Simulation summary

amorphous phase of In-Ga-Zn-O with 1:3:2 cation stoichiometry, Zn atom (with a share of the trapped electrons; neighbours O at 1.94, 1.99 and 2.08 Å; nearest metal Zn at 2.43 Å; 4.3 Å from the defect) at an O vacancy holding one H (charge -1; as H on metal; the missing O was bonded to 2 Ga and 2 Zn; nearest metals Ga at 1.8 Å, Zn at 2.2 Å, Ga at 2.4 Å, Zn at 3.3 Å and Ga at 3.6 Å) by LAK ΔSCF on r2SCAN geometries (remark: not checked against measurements; a learned potential made the glass; metals trap two of the electrons, and in HSE06 such forms are almost never as stable as charge +1; without the cell's charged background, about 0.2 eV higher per unit of positive charge) → core-level Zn 2p binding-energy shift (relative to its element's mean in the defect-free film) -0.31 eV
Sc,H-codoped polar orthorhombic HfO2 (Pca2₁) with Sc on 6.25% of cation sites and H on 3.12% of anion sites, zero external stress, random alloy modelled by one Hf30Sc2O62H2 SQS by r2SCAN meta-GGA → mean static permittivity (at fixed strain) 21.2, static permittivity along the long axis a (at fixed strain) 18.9, static permittivity along b (at fixed strain) 22.6, static permittivity along the polar axis c (at fixed strain) 22.2
parallel bilayer of CdI2-type CaBr2 in AbC CaB stacking, registry given bottom first, anions in caps by rev-vdW-DF2 (remark: not checked against measurements; sensitive to the choice of valence shells) → energy relative to AbC AbC stacking 60.17 meV per unit cell, interlayer spacing between the facing atomic planes 3.848 Å
Ru2Si [Pnma], free-standing (100) nanofilm (thickness 0.7 nm), 16-atomic-layer slab, both surfaces Ru-terminated, unrelaxed spacing of 0.18 Å to the subsurface Si layer, T = 300 K, transport along [001] by RPBE on rescaled r2SCAN geometries (remark: not checked against measurements; functionals differ widely on its moments) → ballistic conductance per width 3.22 G₀/nm, ballistic conductance per cross-sectional area 0.352 ×10¹⁵ S/m², ratio to the bulk's ballistic conductance per area 0.660, ratio to the bulk's conductivity (at the same constant relaxation time) 0.365
InGaZnO4 [P2/m], Al on Zn's site next to a vacancy of Zn, with its cations ordered, net spin 1 μB at charge +2 and 0 μB at charge +1 by HSE06 hybrid DFT (remark: one charge is never the lowest (negative U)) → mass-weighted displacement ΔQ between the charge states (+2/+1) 3.11 amu^½ Å, largest displacement of an atom between the charge states (+2/+1) 0.27 Å
galena (PbS) [Fm-3m], C on S's site by HSE06 hybrid DFT → distance from the C atom to its nearest neighbour, S (charge +4) 1.58 Å, displacement of the C atom from the lattice site (charge +4) 3.45 Å, distance from the C atom to its nearest neighbour, S (charge +3) 1.63 Å, displacement of the C atom from the lattice site (charge +3) 3.37 Å, distance from the C atom to its nearest neighbour, Pb (charge -2) 2.59 Å, displacement of the C atom from the lattice site (charge -2) 0.00 Å
AuAl2 [Fm-3m], free-standing (111) nanofilm (thickness 1.73 nm), 15-atomic-layer slab, both surfaces Al-terminated, unrelaxed spacing of 0.87 Å to the subsurface Au layer, T = 300 K, transport along [10-1] by RPBE on rescaled r2SCAN geometries (remark: not checked against measurements) → ballistic conductance per width (Fermi level shifted by -0.2 eV) 13.3 G₀/nm, ballistic conductance per width (Fermi level shifted by -0.1 eV) 14.1 G₀/nm, ballistic conductance per width (Fermi level shifted by +0.1 eV) 13.8 G₀/nm, ballistic conductance per width (Fermi level shifted by +0.2 eV) 12.8 G₀/nm
In-Zn-O in the amorphous phase (In:Zn at. ratio 5:1), O atom (bonded to 4 In at 2.12 to 2.38 Å) (the higher in coupling of 2 such), sample 7, generated by quenching, no defect introduced by LAK on r2SCAN geometries (remark: such values missed their lab check; a learned potential made the glass) → quadrupole coupling C_Q of ¹⁷O -1.21 MHz
amorphous In-Zn oxide (In:Zn = 2:1), two interstitial H from a split H2 (charge 0) by r2SCAN meta-GGA (remark: not checked against measurements; a learned potential made the glass; with the core hole its sign may differ) → initial-state O 1s binding-energy shift (averaged over the O other than a hydroxyl's within 4 Å of the defect, relative to the same atoms without it, mean over 4 sites) 0.00 eV, initial-state O 1s binding-energy shift (averaged over the O other than a hydroxyl's within 4 Å of the defect, relative to the same atoms without it, lowest of 4 sites) -0.03 eV, initial-state O 1s binding-energy shift (averaged over the O other than a hydroxyl's within 4 Å of the defect, relative to the same atoms without it, highest of 4 sites) 0.05 eV, scatter (1σ) of the initial-state O 1s binding-energy shift (among 4 sites, each averaged over the O other than a hydroxyl's within 4 Å of the defect, relative to the same atoms without it) 0.04 eV
wet-etch step in which H3PO4 in water breaks the Al-N bond of the AlN cluster model Al(OH)F(H2O)-NHAl(OH)2(H2O), 3 added explicit waters, c(etchant) = 1 mol/L, via initial addition of the new group to the metal by B3LYP-D4/C-PCM (remark: this method missed its lab check; rough, as its top isn't a saddle; the metal has fewer neighbors than in many solids, so may react far more easily than its film; the metal may hold too few waters; ωB97M-V's barriers on metals are below measured ones; forms with a further bridge, which can be much lower, were left out) → Gibbs energy rise at 25 °C (between the two points that set ωB97M-V's barrier) 61.7 kJ/mol
the reaction SiH(CH3)3* → Si(CH3)3* + H* on Ir(111) precovered with 1.9 hfac per nm², 1.61 nm² cell, hfac: hexafluoroacetylacetonate by rev-vdW-DF2 (remark: this method missed its lab check on clean surfaces' barriers) → activation barrier from the adsorbed reactant 0.01 eV
amorphous In-Ga-Zn oxide (In:Ga:Zn = 2:3:1), interstitial H (charge -1) by r2SCAN meta-GGA (remark: not checked against measurements; a learned potential made the glass; without the cell's charged background, about 0.2 eV higher per unit of positive charge; with the core hole its sign may differ; some sites aren't minima in HSE06; some sites include a lasting rearrangement of the glass; most sites probably have a lower form) → initial-state O 1s binding-energy shift (averaged over the O within 4 Å of the defect, relative to the same atoms without it, mean over 32 sites) -0.09 eV, initial-state O 1s binding-energy shift (averaged over the O within 4 Å of the defect, relative to the same atoms without it, lowest of 32 sites) -0.25 eV, initial-state O 1s binding-energy shift (averaged over the O within 4 Å of the defect, relative to the same atoms without it, highest of 32 sites) 0.21 eV